First-principles data

* SrLa4ON4 (I4, No. 79): HSE06 theoretical least direct gap 1.47 eV, density 6.47 g/cm³, energy above competing phases 22 meV/atom
* Pd4Au5(411) surface (I4/mmm, No. 139): r2SCAN surface energy 1.34 J/m²
* Cs2LiNbTe4 (Fddd): r²SCAN+rVV10 theoretical band gap 1.34 eV
* Mg8ZnN6 (P6_3/mcm, No. 193): HSE06 theoretical least direct gap 2.20 eV, density 3.08 g/cm³, energy above competing phases 53 meV/atom
* MgPd2 (Pnma): r2SCAN volume 15.3 Å³ per atom
* Hf2TiC2(001) surface (C2/m, No. 12): r2SCAN surface energy 2.18 J/m²
* TbTiO3F (C2/m): HSEsol (remark: 4f levels left out) theoretical least direct gap 5.46 eV
* Ba4Cu2O7 (P2_1/c, No. 14): strained cells' levels (r²SCAN, without spin-orbit coupling) holes' deformation potential 1.5 eV